First-principles data

Compound & Case & Theory & Remark & Result \\
\hline
alpha-aluminum(III) oxide & interstitial Ag & r2SCAN with HSE06 band edges & a lower state may be missing; the guest may have taken a host atom's site; such peaks were too low in GaN & emission peak if radiative (electron capture at charge +2) 3.97 eV \\
interstitial F in amorphous InGaZnO4 (cooled at 270 K/ps) & at a site where it rests at charge -1 as a fluoride ion, with F bonded to Zn at 2.02 Å, Zn at 2.16 Å, In at 2.22 Å, Fermi level at the conduction band minimum, against ½F2 & HISS & a learned potential made the glass; not checked against measurements; one site in one model & formation energy (charge -1) -3.62 eV \\
surface reaction HCOOH_ads → COOH_ads + H_ads on Mo(110) with 10.7 × 10¹⁴ cm⁻² of preadsorbed O & cell cross-section 1.12 nm^2 & optB88-vdW//rev-vdW-DF2 & the same calculation in rev-vdW-DF2 missed its lab check on clean surfaces' barriers; the layer rearranges into a lower form than its reference; the layer has a lower arrangement that the search missed; the barrier may be far too high, as the path may not begin at the reactant's lowest pose; counts from the reactant's rearranged layer; the top may be too high, as its layer is in a higher form than the reactant's & activation barrier from the adsorbed reactant 0.84 eV; reverse activation barrier from the separately adsorbed products 1.36 eV \\
amorphous indium gallium zinc oxide with an atomic ratio of In:Ga:Zn = 1:4:1 & In atom (with a share of the trapped electrons; neighbours O at 2.11, 2.14, 2.15, 2.31 and 2.51 Å; nearest metal In at 2.92 Å; 2.91 Å from the defect) at interstitial H (charge -1; as a hydroxyl; nearest metals Ga at 2.4 Å, Zn at 2.6 Å, In at 2.8 Å, In at 2.9 Å and Ga at 3.2 Å) & r2SCAN & not checked against measurements; a learned potential made the glass; metals trap two of the electrons, and in HSE06 such forms are almost never as stable as charge +1; without the cell's charged background, about 0.2 eV higher per unit of positive charge; with the core hole its sign may differ & initial-state In 1s binding-energy shift (relative to its element's mean in the defect-free film) -0.08 eV; initial-state In 1s binding-energy shift (relative to the same atom without the defect) -0.27 eV \\